PBEsol run on N diffusion along the Σ13 (320)[001] symmetric tilt grain boundary in fcc Cu (remark: the same calculation in r2SCAN missed its lab check) finished: segregation energy from its most stable site in bulk Cu (negative if bound) = -0.79 eV
r²SCAN run on Cl diffusion along the Cu(111)/Si-terminated 3C-SiC(111) coincidence interface, periodic interface cell with 13:9 surface cells, 13.9° between the lattices, SiC strain -1.4% × -1.4% (remark: this method missed its lab check; an idealized interface) finished: segregation energy from its most stable site in bulk Cu (negative if bound) = -1.56 eV